DFT results

Mo (Im-3m), cleavage through a sheet of interstitial F in the (100) plane, 2.52 F per nm² or 1 per 4 primitive cells of the plane, neutral cell, cut between atomic planes 1.58 Å apart by PBEsol on rescaled r2SCAN geometries (remark: not checked against measurements; may be of another magnetic state) => rigid ΔW_sep per F atom (doped minus pure crystal) -5.50 eV, peak cohesive stress in unrelaxed cleavage, approximated by the stress at r2SCAN's peak-stress opening 30.9 GPa, relative shift of the maximum traction from the pure-crystal value, estimated at the opening of maximum traction in r2SCAN -26.9 %